Formula & Space group & System & Theory & Remark & Result \\
\hline
amorphous-phase Ga2O3 & - & one Ne atom, most stable location in one simulation box, center-to-nearest-atom distance in undisturbed glass: 2.72 Å, shortest contact: Ne···O 2.78 Å & r2SCAN on r2SCAN+rVV10 geometries & not checked against measurements; a learned potential made the glass & E(host + dissolved gas) − E(host) − E(free gas) 0.03 eV \\
cubic zirconium monocarbide & Fm-3m, #225 & iron interstitial (Fe(i)) & optB86b-vdW on r2SCAN geometries & not checked against measurements & solution energy of Fe relative to bulk Fe 5.42 eV \\
TiN & Fm-3m & C trapped at a vacancy of Ti, C next to 1 N, host N displaced off the lattice sites, including the vacancy's formation, C taken from diamond, removed Ti referred to the pure element & RPBE on rescaled r2SCAN geometries & not checked against measurements & solution energy without ZPE correction 6.99 eV \\
amorphous-phase Nb2O5 & - & one H2O molecule, most stable location in one simulation box, center-to-nearest-atom distance in undisturbed glass: 2.4 Å, shortest contact: H···O 1.64 Å & r2SCAN+rVV10 & not checked against measurements; a learned potential made the glass; for the intact gas, which may also react with the glass & E(host + dissolved gas) − E(host) − E(free gas) -1.47 eV; zero-point correction to the dissolution energy 0.11 eV \\
an extra Ir atom in amorphous silicon oxycarbide with 9% C and no H & - & charge +2, Fermi level at mid-gap, mean over cells' lowest sites & DD-PBE0 on r2SCAN geometries & not checked against measurements; the glass is a bond-switching model & dissolution energy with respect to a free Ir atom -0.59 eV \\
cubic ruthenium monosilicide & Pm-3m, #221 & palladium replacing ruthenium (Pd(Ru)), rich limits from the elemental reference phases or the onset of spontaneous vacancy formation, neglecting secondary compound phases & PBEsol on r2SCAN geometries & not checked against measurements; may not be converged with the cell's size & Pd impurity formation energy in the Ru-rich limit, referenced to bulk Pd 0.91 eV; Pd impurity formation energy in the Si-rich limit, referenced to bulk Pd -0.01 eV \\
cubic tungsten mononitride & Pm-3m, #221 & bismuth interstitial (Bi(i)) & RPBE on r2SCAN geometries & not checked against measurements; it pushes an atom of W off its site & solution energy of Bi relative to bulk Bi 7.00 eV \\
orthorhombic iridium monosilicide & Pnma, #62 & bromine interstitial (Br(i)), lowest-energy site, Br referenced to HBr with H2 as by-product & r2SCAN+rVV10 on rescaled r2SCAN geometries & not checked against measurements; the lowest interstitial has a host atom off its site, which may take a high barrier to reach; the small cell strains the interstitial, raising its energy & solution energy without ZPE correction 6.26 eV; ΔE_sol (with r2SCAN ZPE correction) 6.27 eV \\